Computed values

r²SCAN gives K2Zr(BO3)2 (space group R-3m) a theoretical bandgap energy of 4.14 eV.